Calculated properties

## ionization equilibrium [MoO₂Cl₂(OH)(H₂O)]⁻ ⇌ H⁺ + [MoO₃Cl₂(H₂O)]²⁻ in water
ωB97M-V/C-PCM//B3LYP-D4 with no outer waters and a literature proton hydration energy results
remark: the same calculation in ωB97M-V/SMD missed its lab check
pKa at 25 °C: 6.8

## single gas-phase pair of neutral O and Ar atoms, lowest-energy electronic solution found, head-on encounter, energy as ECM
scalar-relativistic LDA results
remark: not checked against measurements
distance of closest approach (at 1000 eV): 0.3428 Å
distance of closest approach (at 3000 eV): 0.2094 Å

## a-HfO₂ slab with 6.7 surface OH per nm², trichloro(cyclopentadienyl)hafnium adsorbed, supercell area of 1.19 nm²
HSE06-D3(BJ)//r2SCAN+rVV10 results
remark: not checked against measurements; one patch of a glass that a learned potential made
molecular adsorption energy (negative if bound): -2.55 eV

## the gas-phase dissociative electron attachment e⁻ + Nb(SiH3)Cl4 → NbCl4 + SiH3⁻
r2SCAN-D4//ωB97X-D3(BJ) results
remark: not checked against measurements
thermochemical threshold energy at 0 K: 0.10 eV

## HfZrO4 (space group Pc), vacancy of O, polar orthorhombic phase, Hf and Zr in alternate (001) planes, charge +1, spin 1/2, on the O site with 1 Hf and 2 Zr at a mean 2.11 Å, about C1 symmetry, nucleus: O with 2 Zr at 2.06 to 2.13 Å and 1 Hf at 2.15 Å, 2.13 Å from the atom with the most spin
r2SCAN on HSE06 geometries results
remark: in a test radical the isotropic part was over 25% off the all-electron value
isotropic ¹⁷O hyperfine coupling a: -10.7 MHz
axial ¹⁷O hyperfine coupling b (A∥ = a + 2b): -3.52 MHz

## α-Al₂O₃, Al-site As (AsAl), 1 × 10²⁰ neutral defects per cubic centimeter
HSE06 (partly with r2SCAN force constants) + T-matrix and Boltzmann transport results
remark: the same calculation in r2SCAN missed its lab check
mean phonon-defect scattering rate from the mass change alone (2 THz): 0.27 ns⁻¹
mean phonon-defect scattering rate from the mass change alone (3 THz): 1.9 ns⁻¹
mean phonon-defect scattering rate from the mass change alone (4 THz): 9.8 ns⁻¹
mean phonon-defect scattering rate from the mass change alone (6 THz): 160 ns⁻¹
mean phonon-defect scattering rate from the mass change alone (8 THz): 84 ns⁻¹
mean phonon-defect scattering rate from the mass change alone (12 THz): 38 ns⁻¹

## gas-phase reaction TiMe4 + H2S → TiMe3(SH) + CH4
PBE0-D3(BJ) results
remark: not checked against measurements; the barrier from the reactants' complex may be much higher
activation enthalpy at 298 K (one step, from separated reactants): 25.8 kJ/mol
activation entropy at 298 K and 1 bar (one step, from separated reactants): -146 J/(mol K)

## ZnO, interstitial N (Nᵢ), charge +1, spin 1, about Cs symmetry, nucleus: Zn with 3 O at 1.92 to 1.93 Å and 1 N at 2.07 Å, 2.07 Å from the atom with the most spin, mean of 2 alike
r2SCAN on HSE06 geometries results
remark: the isotropic part lacks core polarization
isotropic ⁶⁷Zn hyperfine coupling a: 1.04 MHz
axial ⁶⁷Zn hyperfine coupling b (A∥ = a + 2b): 3.90 MHz

## GaAs, Ga-site Co (CoGa)
DD-RSH-CAM results
remark: spin-orbit coupling matters here, and is left out; may be too deep; less sure for a partly filled d or f shell; this method missed its lab check
transition level above valence band (0/-1): 0.17 eV
transition level below conduction band (0/-1): 1.40 eV
experiment: GaAs (F-43m): defect level above the valence band = 0.16 eV (for Co, 300 K, deep acceptor), defect level above the valence band = 0.16 eV (for Co, acceptor)

## amorphous indium-gallium oxide (3:1 In:Ga), In atom (bonded to 5 O; 3.61 Å from the defect) at interstitial H (charge -1; as a hydroxyl; nearest metals In at 2.6 Å, In at 2.7 Å, In at 2.8 Å, In at 2.9 Å and In at 3.1 Å)
HSE06 on r2SCAN geometries results
remark: such values missed their lab check, which had only other elements; a learned potential made the glass; it may ionize in a larger cell; metals trap two of the electrons, and in HSE06 such forms are almost never as stable as charge +1; the sign means little, as η is near 1
quadrupole coupling C_Q of ¹¹⁵In: 249 MHz

## pristine iridium (111) substrate, surface Ir atom (bonded to 9 Ir, and to 2 C and Ir of the adsorbate; 0.3 Å above the adsorbate-free surface's top heavy atom) beside intact adsorbed (1,3-cyclohexadiene)(methylcyclopentadienyl)iridium, coverage 0.98 × 10¹⁴ cm⁻²
r2SCAN+rVV10 results
remark: partly dissociated, with a bond stretched by over 18%
shortest bond length Ir-Ir: 2.69 Å
longest bond length Ir-Ir: 2.98 Å
shortest bond length Ir-C (to the adsorbate): 2.28 Å
longest bond length Ir-C (to the adsorbate): 2.34 Å
bond length Ir-Ir (to the adsorbate): 2.84 Å

## P42/nmc-phase Hf₀.₅Zr₀.₅O₂ whose cation sites are 6.25% Lu and whose O sites are 1.56% vacant, the vacancies compensating the dopant, film constrained in plane to the (001) net of the polar phase, biaxially strained by 0%, own lowest-energy orientation, alloy modeled by one Hf₁₅Zr₁₅Lu₂O₆₃ SQS
HSE06 on r2SCAN+rVV10 geometries results
remark: not checked against measurements; the tetragonal cell is distorted, and is tetragonal only on average
theoretical band gap (counting any defect levels): 5.8 eV

## organosilicate glass (SiCOH) with CH3/Si = 2/3 (Si₂₇C₁₈O₄₅H₅₄ model), reaction Si-CH3 + H2O → Si-OH + CH4 of one molecule with one Si-CH3 bond, one representative site, d(Si–C) = 1.84 Å, attacked Si bound to 3 O + 1 C, leaving C to 3 H + 1 Si, ∠Si–C–X = 109°, 110°, 113°
PBE0-D3(BJ) on r2SCAN+rVV10 geometries results
remark: barely checked against measurements; the glass is a bond-switching model; probably about 0.2 eV too low, to judge by coupled cluster on molecules
transition-state energy (relative to the free gas and the empty glass): 1.86 eV
activation barrier (from the molecule's lowest state beside the bond): 2.19 eV

## dissociation of adsorbed CH₃N(C)CH₃ into adsorbed CH₃N(C)CH₂ and H on W(110)
harmonic transition-state theory on optB88-vdW//rev-vdW-DF2 results
remark: the same calculation in rev-vdW-DF2 missed its lab check on barriers
log10 of the forward rate constant in s⁻¹ (200 °C): 5.8
log10 of the forward rate constant in s⁻¹ (300 °C): 7.0
log10 of the forward rate constant in s⁻¹ (400 °C): 7.9
log10 of the backward rate constant in s⁻¹ (300 °C, per site at unit coverages): 3.7

## the 180° domain wall on (11-20) in wurtzite Al0.917Ga0.083N, the armchair inversion boundary, one random arrangement of 240 sites
HSE06 on r2SCAN+rVV10 geometries results
remark: not checked against measurements
wall energy: 295 mJ/m²
mean barrier for the wall to move one step, held flat: 312 mJ/m²

## Al on In's site near the interface of amorphous HfO2 on amorphous In2O3, 6.7 Å into the amorphous In2O3 from interface 1
HSE06 hybrid DFT results
remark: one site in one model; shallow levels aren't counted
stable charge across the gap of amorphous In2O3: 0.00 e

## In-doped wurtzite GaN with In on 33.3% of cation sites, 0 GPa, one Ga₃₂In₁₆N₄₈ quasirandom supercell, lowest of the unconstrained ferroelectric switching paths found, 48 formula units
HSE06 on r2SCAN+rVV10 geometries results
theoretical band gap (at the transition state): 2.0 eV

## Hf replacing Ga, plus added H, near the interface of an amorphous Al₂O₃ layer on amorphous InGaZnO₄, in the amorphous InGaZnO₄, 3.8 Å away from interface 1
HSE06 hybrid DFT results
remark: one site in one model; one charge is only metastable; the glass itself may hold the carrier; includes a wider rearrangement of the stack; this method missed its lab check
transition level above valence band of amorphous InGaZnO4 (+2/0): 3.37 eV

## hydrolytic cleavage of the silicon–carbon bond in Si(OH)₃-CH₂CH₂SiH₃ (a molecular model for SiC or SiCO) by liquid water, direct mechanism in pure water, no adduct, 3 extra explicit H2O
LC-ωPBE-D3(BJ)/SMD//B3LYP-D4 results
remark: this method missed its lab check; the change with temperature is unreliable
log10 of the Eyring rate per bond in s⁻¹ (80 °C, in pure water): -18.6
log10 of the Eyring rate per bond in s⁻¹ (160 °C, in pure water): -14.5

## the aqueous oxidation of the In-N bond of In(OH)2(H2O)-NH2 (a cluster model of InN) by Br2, 3 further explicit waters, etchant at 1 mol/L, multistep oxidation
PBE0-D3(BJ)/SMD//B3LYP-D4 results
remark: this method missed its lab check; includes the metal's uptake of water; the metal may hold too few waters
Gibbs energy of the first intermediate relative to the separated reactants (with the bond whole and no new group other than water on the metal, 25 °C): -8.7 kJ/mol
Gibbs energy of the second intermediate relative to the separated reactants (with the bond whole and no new group other than water on the metal after the oxidant has split, 25 °C): -17.4 kJ/mol
Gibbs energy of the third transition state relative to the separated reactants (In-Br forms, 25 °C): 2.3 kJ/mol
Gibbs energy of the third intermediate relative to the separated reactants (with the bond whole and a new group other than water on the metal after the oxidant has split, 25 °C): -40.8 kJ/mol
Gibbs energy of the fourth transition state relative to the separated reactants (In-N breaks, 25 °C): -15.3 kJ/mol
Gibbs energy of the product complex relative to the separated reactants (25 °C): -68.8 kJ/mol

## substitution step from [Ge(H₃SiO₄)(OH)₃] + H₄SiO₄ to [Ge(H₃SiO₄)₂(OH)₂] + H₂O in water, ligand, in any protonation state: silicate
PBE0-D3(BJ)/SMD//B3LYP-D4 with no outer waters results
remark: not checked against measurements, and ωB97M-V/SMD's mean absolute error on binding constants is 8.1 log units
log10 of the equilibrium constant at 25 °C: 0.0

## threefold-coordinated Si atom with one dangling bond and three C neighbours, near the interface between SiO₂ and the polar (0001) and (000-1) faces of 4H-SiC (model no. 3), 0.6 Å into the 4H-SiC from interface 1, the Si face, (0001), of 4H-SiC against SiO2, total charge +1, reaction: Si-H + H in a bond of the channel → bare Si + H2
HSE06 + transition-state theory with a kT/h prefactor results
remark: one path at one site in one model; this method missed its lab check
log10 of the zero-point-corrected forward rate per second (at 125 °C): 0.3
log10 of the zero-point-corrected forward rate per second (at 400 °C): 5.7
log10 of the zero-point-corrected reverse rate per second (at 125 °C): -0.7
log10 of the zero-point-corrected reverse rate per second (at 400 °C): 5.1

## the gas-phase reaction [FeCl2]2 → 2 FeCl2
PBE0-D3(BJ) results
remark: a ground state's spin is unsure
dissociation enthalpy at 298 K: 137.2 kJ/mol
reaction entropy at 298 K and 1 bar: 164 J/(mol K)

## S at the Σ9 (221)[1-10] symmetric tilt grain boundary in fcc Cu, Cu-site substitution, solute areal density 1.3 nm⁻²
LAK + Landauer transport results
remark: the same calculation in r2SCAN missed its lab check on pure metals' clean boundaries; may not be converged
specific resistance added to the clean boundary's: 0.158 fΩ m²
specific resistance: 0.411 fΩ m²
mean electron reflection probability: 31.9 %
Landauer conductance per area: 0.7754 ×10¹⁵ S/m²

## perovskite SrTiO₃:Nb,N (1 Nb_Ti + 1 N_O per 4 f.u.), space group P4, fully optimized lattice, most stable atomic arrangement found
r2SCAN+rVV10 results
remark: not checked against measurements
share of O in the valence band edge: 0.60
share of N in the valence band edge: 0.31
share of Nb in the valence band edge: 0.05
share of Ti in the conduction band edge: 0.76
share of Nb in the conduction band edge: 0.19

## reactant-side complex (HF + Si(OCH₃)(OSiH₃)₃ → CH₃OH + SiF(OSiH₃)₃, gas phase), singlet; second reactant: a molecular model of a methoxy group; surface modeled: silica
ωB97X-D3(BJ) results
Si-F distance (bond that the reaction forms): 3.55 Å
Si-F Mayer bond order (bond that the reaction forms): 0.03

## Ru(0001)-(2×2)-O (0.25 ML, hcp sites), reaction Hf(NEtMe)4 → C12H31HfN4* + H* (by C-H scission, on the surface's metal atoms; Hf(NEtMe)4 = tetrakis(ethylmethylamido)hafnium), supercell area of 1.01 nm²
optB88-vdW//r2SCAN+rVV10 results
remark: not checked against measurements
reaction energy (from the separated reactants to the adsorbed products, with the surface annealed): -2.64 eV

## α-cristobalite SiO2(101) with 4.9 single silanols per nm², band of the bend of OH bonded to Si (mixed with the Si-O stretch of OH bonded to Si; the lower in wavenumber of 2 such; 4 modes per cell) at the reacting site before the step O-H* + SiMe3Cl → O-SiMe2Cl* + CH4, 1.6 nm² cell
r2SCAN+rVV10 results
share of the named motion in the band: 63 %

## H-terminated Ge(100)-(2×1) (one H per dimer atom), etch step (*Ge)2(*GeH)GeH + HBr(g) → (*Ge)2GeHBr + *GeH2 (HBr breaking the Ge-Ge dimer bond), in-plane cell area of 1.28 nm²
RPBE//r2SCAN+rVV10 results
remark: r2SCAN+rVV10 missed its lab check on barriers; a lower path may exist
activation barrier (from the adsorbed state): 1.32 eV
transition-state energy (relative to the separated reactants): 1.39 eV
reverse barrier: 1.64 eV
overall barrier (largest rise from any state to a later one): 1.39 eV

## anatase TiO₂ (space group I4₁/amd, No. 141), F–Y defect pair (FO–YTi), defect charge of 0
r2SCAN meta-GGA results
Bader charge of O (mean over 2 atoms 2.1 Å from the defect's centre): -1.20 e
Bader charge of Ti (mean over 2 atoms 2.5 Å from the defect's centre): 2.30 e
Bader charge of O (mean over 2 atoms 2.7 Å from the defect's centre): -1.20 e
Bader charge of O (mean over 3 atoms 3.1 Å from the defect's centre): -1.17 e
Bader charge of O (one atom 3.2 Å from the defect's centre): -1.17 e
Bader charge of O (one atom 3.4 Å from the defect's centre): -1.20 e

## initially bare Ni(111), after adsorbing 1.6 S per nm², reaction 1/2 S2(g) → S(surface), 0.62 nm² cell
RPBE//r2SCAN+rVV10 results
remark: r2SCAN+rVV10 missed its lab check; its electronic state is in doubt
mean reaction energy (from zero up to this coverage): -2.21 eV

## initially adsorbate-free Mo(110) slab with H added at an areal density of 3.6 nm⁻², recoil ejection of Mo from the surface, kick along the outward normal to the Mo atom, which has 10 Mo-Mo and 1 Mo-H bonds to the surface and lies 1.07 Å below the highest atom, 0.84 nm² cell at 0 K, one trajectory after a recoil of 8.206 eV
r2SCAN molecular dynamics results
rise of the Mo (at 13.99 fs): 0.55 Å
rise of the Mo (at 27.19 fs): 1.03 Å
rise of the Mo (at 42.59 fs): 1.54 Å
rise of the Mo (at 60.19 fs): 2.04 Å
rise of the Mo (at 79.99 fs): 2.53 Å
rise of the Mo (at 104.19 fs): 3.02 Å